| Crystal | Space group | Case | Functional | Remark | Result |
|---|---|---|---|---|---|
| RbKMoCl4Br2 | C2 | -2.4% uniaxial strain along [001] | PBEsol+DMFT | - | largest long-lived d-shell local moment in the paramagnetic state 1.868 μB; largest equal-time local magnetic moment of any d shell 2.284 μB |
| orthorhombic AlGa₄InN₆ | Cmmm, no. 65 | [001] axis strained uniaxially by +1.6% | PBEsol | without LO-TO splitting | ω_max(Γ) 680 cm⁻¹ |
| orthorhombic Pb₇Sc₃ | Cmmm, no. 65 | - | PET-OMat-S (machine-learned potential) | - | Hill-averaged shear modulus G_H 14.28 GPa; modulus of elasticity (Hill average) 39.07 GPa; isotropic Poisson ratio (VRH) 0.368; speed of sound (longitudinal, polycrystalline) 2.665 km s⁻¹; isotropic aggregate V_S 1.217 km s⁻¹; θ_D from the mean sound velocity 135.6 K |
| tetragonal CdMgRh₈Sn₂Zn₄ | I4/mmm, no. 139 | - | HSE06 | - | DOS within ~0.4 eV of E_F 0.268 states/eV per atom |
| monoclinic Nb₁₀Ta | C2/m, no. 12 | - | PET-OMat-S (machine-learned potential) | - | mean atomic volume 18 A^3/atom |
| monoclinic Cd₃S₂Te | Cm, no. 8 | biaxial ε_∥ = +1.5%, (001) plane | PBEsol | - | direction-averaged hole mass m_h (harmonic mean) 0.202 m0; energy difference ΔE with respect to the unstrained lattice 2.970 meV per atom; average of the two in-plane principal stresses (tension taken as positive) 1.284 GPa |
| cubic AuCu₇ | Fm3̄m, no. 225 | - | HSE06 | - | computed energy gap 0.0 eV |
| rhombohedral KNbO₆Sc₂ | R3, no. 146 | - | MACE-MPA-0 (machine-learned potential) | without LO-TO splitting | ω_max(Γ) 663 cm⁻¹ |